compound, space group, system, theory, result
monoclinic Sc5O7, "C2/m, #12", -, r²SCAN, closest Sc–O contact distance 2.06 Å
NbSeS, "P6_3/mmc, #194", random alloy, r2SCAN+rVV10, mixing energy 2.3 meV atom⁻¹; mixing enthalpy interaction parameter 0.014 eV per shared site; total spin moment per atom 0.26 Bohr magnetons per atom; mass density 5.36 g/cm3; volume expansion relative to Vegard's rule 0.6 %